## the 180° domain wall on (010) in polar orthorhombic (Pca21) Hf0.750Zr0.250O2, with the tetragonal pattern kept and the polar layers in register, one random arrangement of 216 sites
r²SCAN on r²SCAN+rVV10 geometries results
remark: not checked against measurements
wall energy: 363 mJ/m²
mean barrier for the wall to move one step, held flat (with oxygen staying in its cation tetrahedron): 64 mJ/m²

## 180° domain wall on the (11-20) plane in wurtzite CdS, armchair polarity inversion boundary
PBEsol results
remark: not checked against measurements
wall energy: 120.7 mJ/m²
barrier for the whole wall to move one step: 101.9 mJ/m²
change in polarization across the wall: 106.8 μC/cm²

## 180° polarization domain wall on the (010) plane of orthorhombic HfO2 (space group No. 29, Pca2_1), +1% biaxial strain across the polar axis, wall with polar layers in register and the tetragonal pattern reversed (locally Pbca)
LDA on r²SCAN+rVV10 geometries results
remark: not checked against measurements
wall energy: -23.5 mJ/m²
barrier for the whole wall to move one step (with oxygen staying in its cation tetrahedron): 638.0 mJ/m²

## 180° domain wall on the (21-30) plane in wurtzite MgS, IDB* wall with one kink per 2.5 unit cells, moving by kink propagation, +3% biaxial strain in the basal plane
HSE06 on r²SCAN+rVV10 geometries results
remark: not checked against measurements
wall energy: 66.2 mJ/m²
barrier for the whole wall to move one step: 43.7 mJ/m²

## the 180° domain wall on (100) in polar orthorhombic (Pca21) ZrO2, with the tetragonal pattern kept and the polar layers in register
PBEsol results
remark: not checked against measurements
wall energy: 188.4 mJ/m²
barrier for the whole wall to move one step (with oxygen staying in its cation tetrahedron): 74.4 mJ/m²
change in polarization across the wall (with oxygen staying in its cation tetrahedron): 108.8 μC/cm²

## the 180° domain wall on (010) in polar orthorhombic (Pca21) Hf0.375Zr0.625O2, with the tetragonal pattern reversed and the polar layers in register, which is locally Pbca, one random arrangement of 168 sites
HSE06 on r²SCAN+rVV10 geometries results
remark: not checked against measurements
wall energy: 0.0 mJ/m²
mean barrier for the wall to move one step, held flat (with oxygen staying in its cation tetrahedron): 514 mJ/m²

## 180° polarization domain wall on the (010) plane of orthorhombic Hf0.750Zr0.250O2 (space group No. 29, Pca2_1), phase flip of the tetragonal pattern, polar layers coincident across the wall, Pbca-like local stacking, a single random decoration of 168 lattice sites
LDA on r²SCAN+rVV10 geometries results
remark: not checked against measurements
wall energy: -38 mJ/m²
mean barrier for the wall to move one step, held flat (with oxygen crossing the cation plane): 265 mJ/m²

## 180° polarization domain wall on the (010) plane of orthorhombic Zr0.75Hf0.25O2 (space group No. 29, Pca2_1), with the tetragonal pattern kept and the polar layers shifted by half a cell, cations ordered with one Hf in each 12-atom cell
LDA on r²SCAN+rVV10 geometries results
remark: not checked against measurements; the cell's two walls differ
wall energy: 316 mJ/m²
barrier for the whole wall to move one step (with oxygen staying in its cation tetrahedron): 64.1 mJ/m²

## 180° domain wall on the (11-20) plane in wurtzite Al0.750Yb0.250N, armchair domain wall, single random-alloy snapshot (240 sites)
r²SCAN+rVV10 results
remark: not checked against measurements
wall energy: 260 mJ/m²
mean barrier for the wall to move one step, held flat: 192 mJ/m²

## the 180° domain wall on (010) in polar orthorhombic (Pca21) Hf0.5Zr0.5O2, with the tetragonal pattern reversed and the polar layers in register, which is locally Pbca, cations ordered in planes that alternate along c, at -1% biaxial strain across the polar axis
PBEsol results
remark: not checked against measurements
wall energy: -41.8 mJ/m²
barrier for the whole wall to move one step (with oxygen crossing the cation plane): 197.9 mJ/m²
change in polarization across the wall (with oxygen crossing the cation plane): 132.8 μC/cm²

## 180° domain wall on the (31-40) plane in wurtzite SiC, IDB* wall with one kink per 3.5 unit cells, moving by kink propagation, -2% biaxial strain in the basal plane
HSE06 on r²SCAN+rVV10 geometries results
remark: not checked against measurements
wall energy: 589.7 mJ/m²
barrier for the whole wall to move one step: 317.9 mJ/m²

## the 180° domain wall on (11-20) in wurtzite Al0.250Ga0.750N, the armchair inversion boundary, one random arrangement of 240 sites
LDA on r²SCAN+rVV10 geometries results
remark: not checked against measurements
wall energy: 375 mJ/m²
mean barrier for the wall to move one step, held flat: 334 mJ/m²